Crystal & Case & Theory & Remark & Doping energy per Al atom with corundum Al2O3 and HF as reservoirs, forming monoclinic ZrO2 and H2O [eV per Al] & Magnitude of the doping-induced change in the vacuum-level step [eV] \\
\hline
unsupported (100) nanosheet comprising 6 cationic layers of orthorhombic Pca21-ZrO2 & polar axis c, 1×2 cell, bare, doped with 1 Al for Zr and 1 F for O per 51 Å² cell, dopants in the middle layers & r2SCAN+rVV10 & not checked against measurements; the doped film is only metastable & -0.111 & 0.05 \\